Relaxed structures from a DFT study of a Si vacancy near the interface of SiO2 on Si(111)

They can include metastable forms and reference structures, such as a clean host or a free molecule. Learned potentials proposed many of the starting structures, and made any amorphous part.

A periodic cell (H6O85Si181, charge -4), relaxed in r2SCAN:
272
Lattice="11.5491 0 0 0 13.3358 0 -0.2515 0.7446 30.4363" pbc="T T T"
Si 9.522 3.644 0.575
Si 7.604 0.217 0.671
Si 11.418 0.304 0.716
Si 1.827 10.304 0.73
Si 9.564 10.28 0.689
Si 5.593 10.36 0.71
Si 3.762 0.409 0.81
Si 1.933 3.474 0.762
Si 5.648 3.618 0.833
Si 0.017 6.926 0.757
Si 3.74 6.957 0.762
Si 7.596 6.881 0.866
Si 7.628 2.479 1.4
Si 7.572 9.191 1.37
Si 11.438 2.527 1.454
Si 1.883 5.738 1.503
Si 9.594 5.827 1.485
Si 3.735 9.18 1.522
Si 11.474 9.161 1.503
Si 1.831 12.545 1.451
Si 5.663 12.547 1.518
Si 9.53 12.49 1.503
Si 5.646 5.835 1.597
Si 3.799 2.52 1.772
Si 7.638 2.491 3.792
Si 11.463 2.511 3.834
Si 9.578 5.824 3.844
Si 7.61 9.184 3.771
Si 1.84 12.52 3.824
Si 1.865 5.793 3.866
Si 5.68 5.842 3.929
Si 3.764 9.176 3.866
Si 11.469 9.165 3.855
Si 5.689 12.521 3.871
Si 9.547 12.506 3.859
Si 3.784 2.509 4.062
Si 9.551 1.394 4.628
Si 7.643 4.709 4.597
Si 11.485 4.711 4.649
Si 1.849 8.034 4.61
Si 5.705 8.081 4.626
Si 9.533 8.06 4.595
Si 3.762 11.405 4.627
Si 7.623 11.386 4.617
Si 11.478 11.392 4.623
Si 1.822 1.378 4.669
Si 5.743 1.385 4.68
Si 3.779 4.739 4.735
Si 1.838 1.372 7.029
Si 5.734 1.377 7.027
Si 9.554 1.405 7.003
Si 7.648 4.717 6.959
Si 11.489 4.719 6.999
Si 1.858 8.046 6.966
Si 5.713 8.072 6.981
Si 9.55 8.054 6.966
Si 3.78 11.392 6.984
Si 7.64 11.378 6.982
Si 11.479 11.39 6.983
Si 3.786 4.732 7.064
Si 7.625 6.936 7.749
Si 1.855 10.269 7.747
Si 3.789 0.27 7.792
Si 7.653 0.259 7.791
Si 11.459 0.266 7.805
Si 1.855 3.601 7.796
Si 5.735 3.61 7.772
Si 9.562 3.635 7.804
Si -0.064 6.944 7.753
Si 3.788 6.963 7.784
Si 5.71 10.287 7.771
Si 9.564 10.268 7.78
Si 7.665 0.266 10.149
Si 1.865 3.605 10.146
Si 5.755 3.612 10.122
Si 3.797 6.941 10.134
Si 7.643 6.94 10.103
Si -0.056 6.955 10.107
Si 9.581 10.236 10.149
Si 1.854 10.255 10.1
Si 5.735 10.271 10.127
Si 3.802 0.267 10.165
Si 11.46 0.264 10.169
Si 9.576 3.702 10.168
Si -0.087 2.516 10.913
Si 3.821 2.517 10.891
Si 7.686 2.504 10.913
Si 1.866 5.833 10.919
Si 5.718 5.822 10.924
Si 7.642 9.14 10.933
Si 3.792 9.172 10.889
Si 1.856 12.467 10.893
Si 5.74 12.481 10.942
Si 9.569 5.946 11.013
Si -0.033 9.141 10.968
Si 9.548 12.456 10.969
Si 3.836 2.489 13.241
Si 3.804 9.162 13.234
Si 1.801 12.418 13.241
Si 7.718 2.586 13.264
Si 11.437 2.626 13.258
Si 1.875 5.816 13.288
Si 5.697 5.779 13.296
Si 7.857 8.803 13.267
Si 11.322 8.873 13.318
Si 5.81 12.408 13.31
Si 9.539 12.43 13.343
Si 9.521 6.603 13.364
Si 1.846 1.389 13.821
Si 7.802 4.901 13.92
Si 5.74 8.035 13.935
Si 5.8 1.388 13.991
Si 11.354 4.938 14.009
Si 1.88 8.056 14.011
Si 11.427 11.195 14.023
Si 3.799 11.377 14.013
Si 9.59 1.385 14.094
Si 7.694 11.121 14.143
Si 3.769 4.686 14.162
Si 1.93 1.333 16.104
Si 7.711 4.719 16.247
Si 5.75 1.397 16.331
Si 5.733 8.002 16.264
Si -0.018 4.743 16.353
Si 9.429 7.888 16.405
Si 1.871 8.011 16.381
Si 3.753 11.327 16.365
Si 11.361 11.3 16.39
Si 9.62 1.403 16.49
Si 3.785 4.71 16.612
Si 7.593 11.254 16.569
Si 0.07 13.576 17.028
Si 3.819 13.579 16.995
Si 1.805 3.449 17.116
Si 5.835 3.632 17.122
Si 1.77 10.249 17.073
Si 7.634 13.586 17.111
Si 9.62 3.689 17.215
Si -0.087 6.955 17.171
Si 7.505 6.826 17.252
Si 3.855 7.042 17.278
Si 5.574 10.122 17.253
Si 9.505 10.052 17.306
H 3.776 13.644 18.476
O 0.538 13.756 18.632
O 1.511 2.982 18.711
O 1.661 10.289 18.723
O 6.143 3.828 18.759
O 6.826 6.46 18.777
O 7.434 13.783 18.755
O 9.737 3.883 18.881
O 4.103 7.424 18.912
O 5.253 9.83 18.891
O 9.593 9.999 18.992
Si 1.181 1.617 19.506
Si 0.16 6.812 19.477
Si 6.539 5.126 19.649
Si 4.531 8.706 19.832
H 1.183 5.829 19.918
O 10.249 6.263 20.063
O 0.601 8.267 20.143
Si 1.615 9.539 20.136
Si 8.02 13.254 20.134
Si 9.513 4.813 20.192
O 7.937 11.649 20.187
O 2.521 1.091 20.263
O 9.543 13.74 20.333
Si 8.906 10.369 20.388
O 7.917 4.869 20.472
O 3.146 9.185 20.538
O 0.121 1.894 20.702
O 5.283 5.277 20.698
O 5.521 8.463 21.136
O 7.998 9.206 21.059
O 1.11 10.629 21.224
O 7.197 0.532 21.358
Si 10.639 0.874 21.408
O 4.752 1.429 21.549
O 10.127 4.151 21.53
O 10.03 10.713 21.491
Si 3.15 1.482 21.68
O -0.136 12.896 21.941
Si 6.708 9.13 22.027
Si -0.117 11.281 22.016
O 2.691 2.978 22.125
Si 5.165 5.467 22.29
Si 6.03 0.896 22.363
O 9.997 1.75 22.626
O 1.389 6.868 22.606
O 6.318 10.599 22.605
O 6.616 6.046 22.687
O 3.931 6.422 22.775
O 2.65 13.791 22.846
Si 10.406 3.315 22.857
H 0.626 7.339 22.944
O 5.071 4.086 23.137
O 5.587 12.97 23.244
O 0.395 3.379 23.274
O 6.594 1.999 23.39
O 7.089 8.375 23.439
Si 1.964 3.39 23.518
Si 2.539 6.356 23.62
O 0.024 10.856 23.562
Si 6.053 11.569 23.86
Si 7.008 6.866 24.003
O 9.658 3.967 24.124
O 2.387 4.821 24.07
Si 5.974 3.249 24.177
Si 2.283 0.721 24.407
O 8.413 6.306 24.616
O 2.366 2.311 24.656
O 0.765 13.617 24.691
O 7.2 4.047 24.833
O 4.834 11.066 24.789
O 7.339 11.777 24.842
H 9.878 13.083 24.869
O 2.383 7.152 25.035
Si 0.733 10.595 24.971
O 2.315 10.889 24.951
Si 8.63 4.745 25.065
O 5.789 6.611 25.065
O 0.595 9.032 25.303
O 5.029 2.797 25.405
O 3.326 13.26 25.35
Si 3.565 11.673 25.582
Si 11.118 13.073 25.64
Si 1.479 7.949 26.113
O 0.032 11.563 26.061
Si 7.539 12.003 26.441
O 9.093 4.672 26.611
Si 5.729 6.262 26.653
O 7.501 13.57 26.827
O 8.944 11.331 26.89
O 10.936 13.985 26.947
Si 5.069 3.236 26.963
O 5.773 4.697 27.038
O 0.345 7.152 26.976
O 7.054 6.997 27.167
O 2.485 8.612 27.194
O 6.365 11.272 27.243
O 3.773 11.453 27.172
O 4.367 6.811 27.289
O 3.602 3.315 27.599
O 5.893 2.123 27.779
O 8.454 2.443 27.777
O 10.913 3.164 27.8
O 10.624 9.396 27.787
O 1.542 1.779 27.931
Si 9.402 3.731 27.902
Si 7.296 1.36 27.979
Si 3.77 8.1 28.045
O 4.909 9.239 28.018
Si 5.029 10.848 28.012
Si -0.057 1.671 28.062
O 9.472 7.072 28.107
Si 10.909 7.813 28.098
Si 9.299 10.294 28.088
O 8.057 9.25 28.186
Si 7.967 7.64 28.302
Si 2.661 2.641 28.724
O 9.196 4.455 29.331
O 7.348 0.726 29.452
O 11.045 1.092 29.493
O 0.02 7.651 29.546
O 3.374 7.71 29.539
O 9.435 11.115 29.46
O 5.081 11.375 29.518
O 3.492 1.583 29.629
O 1.956 3.828 29.587
O 7.257 7.272 29.68
H 1.582 11.012 29.67
H 5.223 4.387 29.786

A periodic cell (H6O85Si181, charge -4), relaxed in r2SCAN:
272
Lattice="11.5491 0 0 0 13.3358 0 -0.2515 0.7446 30.4363" pbc="T T T"
Si 9.518 3.626 0.58
Si 7.581 0.209 0.676
Si 11.409 0.287 0.723
Si 5.568 10.324 0.738
Si 9.553 10.257 0.713
Si 3.756 0.393 0.805
Si 1.932 3.458 0.764
Si 5.644 3.603 0.848
Si 0.005 6.9 0.76
Si 3.733 6.939 0.773
Si 1.82 10.268 0.776
Si 7.594 6.854 0.874
Si 7.623 2.468 1.423
Si 7.56 9.162 1.39
Si 11.435 2.514 1.467
Si 1.873 5.72 1.518
Si 9.587 5.804 1.51
Si 11.456 9.129 1.531
Si 1.823 12.524 1.456
Si 5.648 12.522 1.528
Si 9.513 12.476 1.505
Si 5.64 5.819 1.615
Si 3.722 9.144 1.589
Si 3.792 2.499 1.777
Si 7.632 2.483 3.823
Si 7.595 9.146 3.799
Si 1.824 12.5 3.835
Si 11.446 2.503 3.857
Si 1.843 5.774 3.892
Si 9.567 5.802 3.874
Si 3.745 9.137 3.944
Si 11.444 9.128 3.888
Si 5.672 12.497 3.884
Si 9.521 12.492 3.867
Si 5.673 5.82 3.956
Si 3.77 2.489 4.067
Si 3.744 11.381 4.649
Si 7.605 11.356 4.62
Si 11.455 11.368 4.623
Si 1.805 1.362 4.678
Si 5.73 1.367 4.686
Si 9.538 1.383 4.663
Si 7.636 4.699 4.654
Si 11.464 4.699 4.704
Si 1.806 7.999 4.687
Si 5.705 8.044 4.699
Si 9.514 8.025 4.657
Si 3.762 4.718 4.751
Si 1.817 1.357 7.037
Si 5.719 1.361 7.033
Si 9.549 1.415 7.046
Si 7.649 4.712 7.031
Si 9.528 8.003 7.045
Si 3.754 11.366 7.009
Si 7.624 11.354 6.983
Si 11.454 11.36 6.984
Si 3.767 4.707 7.079
Si 11.454 4.707 7.069
Si 1.784 7.979 7.061
Si 5.733 8.023 7.072
Si 7.64 0.235 7.778
Si 11.443 0.234 7.802
Si 3.768 0.257 7.796
Si 1.833 3.584 7.818
Si 5.719 3.593 7.791
Si 3.765 6.938 7.799
Si 1.822 10.232 7.765
Si 9.542 10.24 7.792
Si 5.694 10.265 7.785
Si 9.543 3.626 7.918
Si 7.646 6.896 7.945
Si 11.414 6.893 7.955
Si 5.741 3.596 10.135
Si 3.759 6.913 10.133
Si 1.827 10.234 10.115
Si 5.709 10.254 10.137
Si 7.63 13.558 10.124
Si 3.776 0.268 10.162
Si 1.831 3.595 10.168
Si 9.556 10.239 10.159
Si 11.453 13.579 10.156
Si 9.535 3.734 10.32
Si 7.749 6.835 10.367
Si 11.324 6.846 10.387
Si 7.662 2.437 10.88
Si 3.797 2.52 10.891
Si 11.434 2.471 10.905
Si 1.837 5.829 10.934
Si 5.686 5.822 10.913
Si 3.765 9.143 10.872
Si 7.624 9.132 10.93
Si 1.841 12.451 10.884
Si 5.703 12.47 10.925
Si -0.073 9.12 10.961
Si 9.531 12.459 10.959
Si 9.494 5.76 11.88
Si -0.043 2.522 13.242
Si 7.655 2.48 13.217
Si 3.822 2.553 13.242
Si 3.776 9.133 13.213
Si 1.846 12.443 13.231
Si 1.857 5.784 13.285
Si 5.718 5.768 13.259
Si 11.428 9.136 13.328
Si 7.692 9.176 13.284
Si 5.708 12.492 13.288
Si 9.514 12.498 13.336
Si 7.831 4.783 13.621
Si 1.9 1.367 13.837
Si 11.327 4.808 13.786
Si 9.531 7.83 13.877
Si 5.73 8.037 13.903
Si 5.725 1.405 13.996
Si 1.861 8.025 14.02
Si 3.781 11.341 14.001
Si 9.586 1.409 14.074
Si -0.107 11.371 14.057
Si 3.779 4.75 14.166
Si 7.591 11.36 14.166
Si 7.772 4.728 16.015
Si 1.949 1.354 16.121
Si -0.014 4.734 16.178
Si 5.714 8.051 16.222
Si 5.747 1.433 16.333
Si 9.505 7.951 16.323
Si 1.904 8.046 16.382
Si 3.766 11.358 16.351
Si 11.386 11.37 16.415
Si 9.62 1.436 16.472
Si 3.795 4.735 16.597
Si 7.571 11.345 16.585
Si 5.881 3.696 17.022
Si 7.509 6.815 17.047
Si 0.073 13.633 17.046
Si 3.831 13.603 17.021
Si 1.798 3.486 17.09
Si 9.643 3.733 17.13
Si -0.047 6.926 17.073
Si 1.789 10.29 17.073
Si 9.5 10.128 17.237
Si 5.583 10.16 17.246
Si 7.634 13.66 17.152
Si 3.88 7.052 17.271
H 3.801 13.603 18.504
O 6.261 3.916 18.645
O 7.01 6.495 18.638
O 0.525 0.47 18.654
O 1.485 3.034 18.695
O 1.69 10.351 18.724
O 7.443 0.541 18.797
O 9.748 3.966 18.796
O 4.181 7.43 18.898
O 5.281 9.855 18.884
O 9.531 9.889 18.91
Si 0.186 6.842 19.396
Si 1.192 1.669 19.506
Si 6.636 5.202 19.555
H 1.247 5.876 19.78
Si 4.568 8.722 19.82
O 10.307 6.292 20.04
Si 9.559 4.845 20.144
O 0.629 8.293 20.063
Si 1.648 9.562 20.115
O 8.014 11.669 20.078
Si 8.041 13.277 20.145
O 2.547 1.147 20.24
Si 8.927 10.36 20.322
O 7.97 4.939 20.44
O 9.541 13.811 20.381
O 3.171 9.18 20.509
O 5.379 5.378 20.605
O 0.158 1.922 20.732
O 5.55 8.491 21.13
O 8.014 9.252 21.072
O 1.164 10.627 21.237
Si 10.673 0.903 21.435
O 10.096 10.71 21.371
O 7.191 13.752 21.411
O 10.156 4.143 21.468
O 4.766 1.393 21.552
Si 3.164 1.483 21.676
O -0.124 12.897 21.931
Si 6.721 9.169 22.037
Si -0.091 11.281 21.988
O 2.73 2.978 22.143
Si 5.229 5.51 22.208
Si 6.032 0.868 22.391
O 1.428 6.774 22.559
O 6.312 10.638 22.603
O 10.079 1.79 22.671
O 6.655 6.103 22.665
O 3.97 6.427 22.719
Si 10.451 3.374 22.837
O 2.634 13.79 22.829
H 0.612 7.143 22.901
O 5.154 4.1 23.008
O 0.437 3.522 23.251
O 5.565 12.987 23.323
O 6.613 1.999 23.375
Si 2 3.409 23.527
O 7.087 8.418 23.455
O -0.003 10.838 23.535
Si 2.593 6.335 23.595
Si 6.037 11.566 23.891
Si 7.009 6.901 24.007
Si 5.991 3.279 24.116
O 9.675 4.046 24.077
O 2.513 4.807 24.096
Si 2.256 0.705 24.392
O 8.407 6.341 24.635
O 2.318 2.295 24.655
O 0.741 13.59 24.668
O 7.215 4.062 24.795
O 4.812 11.041 24.802
Si 0.707 10.58 24.949
O 2.29 10.881 24.941
O 7.324 11.746 24.874
H 9.849 13.089 24.88
O 2.382 7.161 24.99
Si 8.637 4.77 25.051
O 5.781 6.622 25.054
O 4.995 2.871 25.323
O 0.579 9.018 25.287
O 3.299 13.246 25.338
Si 3.539 11.66 25.585
Si 11.098 13.061 25.636
O -0.002 11.543 26.037
Si 1.474 7.937 26.089
Si 7.532 11.986 26.471
O 9.095 4.656 26.596
Si 5.718 6.262 26.644
O 7.527 13.557 26.837
Si 5.051 3.242 26.904
O 8.933 11.305 26.913
O 10.947 13.966 26.949
O 5.769 4.693 27.014
O 0.344 7.138 26.96
O 7.037 6.996 27.169
O 2.476 8.593 27.178
O 3.751 11.448 27.175
O 4.352 6.796 27.287
O 6.346 11.291 27.289
O 3.596 3.3 27.572
O 5.88 2.102 27.676
O 8.437 2.446 27.79
O 10.905 3.148 27.791
O 10.621 9.376 27.797
O 1.541 1.771 27.937
Si 9.398 3.725 27.9
Si 7.279 1.36 27.966
Si 3.758 8.089 28.042
O 4.898 9.227 27.988
Si 5.001 10.838 28.026
Si -0.058 1.659 28.066
O 9.466 7.052 28.083
Si 10.906 7.789 28.091
Si 9.295 10.27 28.11
O 8.052 9.229 28.208
Si 7.963 7.618 28.307
Si 2.668 2.635 28.718
O 9.203 4.449 29.332
O 7.285 0.752 29.451
O 11.04 1.086 29.497
O 0.003 7.614 29.545
O 3.373 7.723 29.546
O 9.434 11.088 29.483
O 5.021 11.324 29.546
O 3.501 1.579 29.624
O 1.967 3.823 29.585
O 7.268 7.234 29.688
H 1.595 10.949 29.716
H 5.226 4.371 29.798

A periodic cell (H6O85Si181, charge -4), relaxed in r2SCAN:
272
Lattice="11.5491 0 0 0 13.3358 0 -0.2515 0.7446 30.4363" pbc="T T T"
Si 9.494 3.619 0.583
Si 7.558 0.193 0.671
Si 11.387 0.275 0.722
Si 11.539 6.892 0.749
Si 9.534 10.244 0.703
Si 1.793 10.27 0.747
Si 5.555 10.32 0.742
Si 3.731 0.382 0.807
Si 1.907 3.447 0.757
Si 5.616 3.59 0.834
Si 3.71 6.933 0.754
Si 7.575 6.848 0.862
Si 7.596 2.453 1.404
Si 7.542 9.153 1.383
Si 11.412 2.502 1.456
Si 1.857 5.711 1.5
Si 9.569 5.799 1.493
Si 11.442 9.122 1.515
Si 1.801 12.515 1.456
Si 5.624 12.515 1.531
Si 9.491 12.459 1.492
Si 5.617 5.81 1.587
Si 3.69 9.143 1.556
Si 3.768 2.49 1.773
Si 7.601 2.458 3.798
Si 11.428 2.486 3.838
Si 7.566 9.141 3.787
Si 1.802 12.486 3.833
Si 9.502 12.466 3.848
Si 1.831 5.764 3.867
Si 5.644 5.811 3.923
Si 9.546 5.794 3.853
Si 3.705 9.129 3.907
Si 11.426 9.124 3.869
Si 5.643 12.482 3.886
Si 3.746 2.476 4.063
Si 9.518 1.353 4.612
Si 7.607 4.682 4.599
Si 5.659 8.041 4.644
Si 9.495 8.023 4.619
Si 7.582 11.346 4.617
Si 11.436 11.354 4.619
Si 1.785 1.347 4.668
Si 5.705 1.352 4.679
Si 3.744 4.707 4.734
Si 11.455 4.687 4.656
Si 1.784 7.984 4.662
Si 3.717 11.363 4.651
Si 1.799 1.342 7.026
Si 5.694 1.347 7.025
Si 9.521 1.35 6.977
Si 7.611 4.689 6.963
Si 11.452 4.685 7.01
Si 1.766 7.979 7.037
Si 5.661 8.033 7.002
Si 9.506 8.009 6.997
Si 7.595 11.34 6.981
Si 11.433 11.35 6.983
Si 3.724 11.351 7.015
Si 3.75 4.699 7.063
Si 3.746 0.241 7.791
Si 7.613 0.221 7.775
Si 11.427 0.225 7.798
Si 1.822 3.57 7.797
Si 5.7 3.58 7.771
Si 9.529 3.573 7.753
Si 3.732 6.924 7.801
Si 7.581 6.907 7.774
Si 1.791 10.216 7.774
Si 9.519 10.232 7.782
Si 5.667 10.251 7.783
Si 11.386 6.869 7.886
Si 1.836 3.577 10.146
Si 5.736 3.588 10.116
Si 9.531 3.581 10.096
Si 3.718 6.906 10.148
Si 7.591 6.887 10.137
Si 1.78 10.194 10.132
Si 5.687 10.242 10.145
Si 7.619 13.557 10.129
Si 9.53 10.23 10.153
Si 3.76 13.578 10.159
Si 11.438 13.572 10.16
Si 11.318 6.811 10.301
Si 7.654 2.439 10.894
Si 3.801 2.503 10.885
Si 11.448 2.474 10.914
Si 5.652 5.808 10.915
Si 3.739 9.137 10.888
Si 7.61 9.122 10.939
Si 1.818 12.424 10.89
Si 5.699 12.464 10.929
Si 1.805 5.79 10.963
Si 11.408 9.068 10.986
Si 9.518 12.452 10.966
Si 9.334 5.674 11.162
Si 3.879 2.558 13.233
Si 7.83 2.745 13.217
Si 3.742 9.168 13.229
Si 1.826 12.41 13.239
Si -0.003 2.541 13.265
Si 1.888 5.763 13.324
Si 5.94 5.812 13.253
Si 7.647 9.17 13.312
Si 9.525 12.509 13.343
Si 5.753 12.566 13.291
Si 11.323 8.987 13.36
Si 8.369 5.277 13.587
Si 1.936 1.361 13.821
Si 5.874 1.534 13.942
Si 5.681 8.057 13.91
Si 11.386 4.776 13.999
Si 1.842 8.015 14.031
Si 3.806 11.392 14.011
Si 9.622 1.435 14.072
Si 3.91 4.779 14.126
Si 9.345 7.733 14.124
Si 11.407 11.29 14.054
Si 7.607 11.377 14.164
Si 7.902 4.813 16.018
Si 1.984 1.384 16.105
Si 5.742 8.067 16.233
Si 5.811 1.483 16.281
Si 0.082 4.718 16.336
Si 1.923 8.064 16.39
Si -0.136 11.391 16.411
Si 3.791 11.395 16.366
Si 9.658 1.468 16.475
Si 9.509 7.986 16.502
Si 3.875 4.759 16.567
Si 7.591 11.366 16.589
Si 5.975 3.741 16.98
Si 0.111 13.66 17.031
Si 3.886 13.658 16.987
Si 1.909 3.486 17.146
Si 7.523 6.84 17.135
Si -0.005 6.943 17.137
Si 1.813 10.31 17.08
Si 7.67 13.687 17.137
Si 9.688 3.752 17.201
Si 3.904 7.069 17.272
Si 5.601 10.178 17.252
Si 9.535 10.194 17.291
H 3.876 13.714 18.471
O 0.569 0.468 18.639
O 6.329 3.943 18.611
O 1.659 2.985 18.744
O 6.962 6.546 18.704
O 1.697 10.344 18.729
O 7.461 0.55 18.783
O 9.792 3.934 18.874
O 4.163 7.449 18.905
O 5.295 9.864 18.887
O 9.581 9.994 18.963
Si 1.249 1.634 19.524
Si 0.221 6.849 19.452
Si 6.645 5.207 19.573
H 1.269 5.873 19.845
Si 4.577 8.735 19.825
O 10.326 6.302 20.065
O 0.655 8.302 20.117
Si 1.663 9.579 20.134
O 7.983 11.698 20.131
Si 8.053 13.307 20.142
Si 9.578 4.856 20.186
O 2.549 1.041 20.3
Si 8.929 10.41 20.369
O 9.571 13.801 20.356
O 7.985 4.959 20.451
O 3.192 9.215 20.527
O 5.374 5.329 20.611
O 0.174 1.938 20.705
O 5.566 8.482 21.124
O 8.028 9.264 21.074
O 1.158 10.652 21.236
Si 10.691 0.918 21.414
O 10.078 10.762 21.438
O 7.224 13.841 21.398
O 10.162 4.185 21.531
O 4.775 1.401 21.572
Si 3.174 1.444 21.715
O -0.09 12.929 21.93
Si 6.733 9.157 22.036
Si -0.08 11.314 22.006
O 2.71 2.938 22.155
Si 5.219 5.487 22.211
Si 6.054 0.884 22.394
O 10.076 1.792 22.646
O 1.413 6.754 22.562
O 6.313 10.617 22.612
O 6.647 6.082 22.661
O 3.962 6.413 22.709
Si 10.449 3.366 22.869
H 0.615 7.159 22.905
O 2.675 13.761 22.886
O 5.138 4.085 23.024
O 0.434 3.496 23.291
O 5.602 12.977 23.295
O 6.618 1.998 23.406
O 7.104 8.395 23.446
Si 2 3.391 23.543
O 0.025 10.872 23.55
Si 2.588 6.323 23.59
Si 6.05 11.561 23.889
Si 7.012 6.88 24
Si 5.98 3.274 24.135
O 9.667 3.997 24.124
O 2.516 4.796 24.092
Si 2.274 0.702 24.437
O 8.413 6.322 24.626
O 2.332 2.293 24.683
O 0.755 13.592 24.699
O 7.196 4.069 24.812
O 4.823 11.057 24.806
O 7.337 11.738 24.87
H 9.864 13.07 24.867
O 5.782 6.609 25.047
O 2.382 7.155 24.981
Si 0.724 10.589 24.962
O 2.305 10.887 24.958
Si 8.627 4.757 25.068
O 4.984 2.861 25.338
O 0.588 9.021 25.276
O 3.314 13.251 25.393
Si 3.554 11.661 25.605
Si 11.1 13.054 25.645
Si 1.478 7.936 26.079
O 0.01 11.541 26.058
Si 7.535 11.981 26.467
O 9.072 4.654 26.616
Si 5.715 6.251 26.638
O 7.512 13.552 26.832
Si 5.038 3.234 26.917
O 8.941 11.309 26.908
O 5.756 4.685 27.023
O 0.348 7.139 26.951
O 10.917 13.965 26.95
O 7.038 6.982 27.157
O 2.484 8.598 27.161
O 3.761 11.428 27.191
O 4.349 6.793 27.273
O 6.356 11.272 27.283
O 3.58 3.292 27.579
O 5.864 2.094 27.689
O 8.422 2.434 27.801
O 10.887 3.143 27.803
O 10.622 9.372 27.785
O 1.521 1.763 27.929
Si 9.379 3.717 27.912
Si 7.263 1.347 27.969
Si 3.756 8.083 28.032
O 4.907 9.211 28.002
Si 5.017 10.821 28.033
Si -0.077 1.652 28.067
O 9.466 7.047 28.072
Si 10.906 7.786 28.08
Si 9.294 10.263 28.097
O 8.051 9.221 28.182
Si 7.963 7.611 28.293
Si 2.647 2.623 28.717
O 9.177 4.446 29.338
O 7.266 0.725 29.447
O 11.026 1.071 29.496
O -0.001 7.611 29.536
O 3.35 7.708 29.527
O 9.422 11.074 29.475
O 5.04 11.319 29.547
O 3.474 1.564 29.624
O 1.944 3.811 29.58
O 7.261 7.237 29.673
H 1.553 10.969 29.687
H 5.191 4.35 29.785
